Calculations on Si2CGe (P3m1, #156) (+0.75% uniaxial strain parallel to [1-100]) with GFN1-xTB (tight binding) yield a computed bandgap energy of 0.0 eV.

Calculations on Rb2PbPBr (Cmmm, #65) with PBE yield a computed bandgap energy of 0.0 eV.

With PBEsol, we obtain for rocksalt scandium(III) nitride (Fm-3m, #225) ((001) in-plane biaxial strain of -3%) a computed bandgap energy of 0.0 eV. Measurements on unstrained ScN (Fm-3m) find a band gap of 0.9 eV.

With B3LYP, we obtain for TiGeO4 (Cmmm, #65) (under biaxial strain of +1.6% in the (001) plane, other dimensions fixed) a computed bandgap energy of 3.1 eV.